First-principles data

| Compound | Symmetry | System | Functional | Result |
|---|---|---|---|---|
| Ti5ZnB4N | Pmmm | - | r²SCAN | elastic shear modulus 164 GPa; modulus of elasticity 389 GPa |
| AlSiCN | P3m1 | - | r²SCAN+rVV10 | average volume per atom 10 A^3/atom |
| KHg2F6 | R32 | - | GGA-PBEsol | average volume per atom 18 A^3/atom |
| GdCuO2 | Pnma | - | r²SCAN | largest atomic magnetic moment 6.85 μB; magnetisation μ0M 0.00 T; energy gain of the FM state over the most stable alternative spin configuration -3 meV per magnetic atom |
| PrZn2N2 | P-3m1 | - | GGA-PBEsol | ΔEf -0.4 eV/atom |
| BiCuTeSe | R3m | temperature: 300, bands: hse06, doping: 20 | Boltzmann transport at a constant relaxation time (r²SCAN's bands fitted to HSE06's, with spin-orbit coupling) | n-type Seebeck coefficient S (CRTA, n = 10²⁰ cm⁻³, T = 300 K) -38 μV/K; inertial (conductivity) effective mass at 300 K with 10²⁰ electrons/cm³ 0.25 m_0; Fermi surface complexity factor at 300 K for an electron concentration of 10²⁰ cm⁻³ 1.2; maximum n-type power factor at 300 K (τ = 10 fs) 2.0 μW/(cm K²); n-type PF_max (best axis, 300 K, τ = 10 fs) 2.9 μW/(cm K²); thermoelectric power factor (PF) anisotropy ratio, best/worst axis, with electron doping optimized for the best axis (T = 300 K) 25.8 |
| SiTeS | I212121 | (0 1 0) facet | r²SCAN+rVV10 | specific surface energy 0.6 J m-2 |
| ordered Mg0.75Zn0.25O | Pm-3m | - | r²SCAN+rVV10 | bulk modulus 177 GPa |